Calculated properties

rhombohedral K3MgIn3Cl8 (#166); r2SCAN+rVV10; distance to the next valence band: 0.00 eV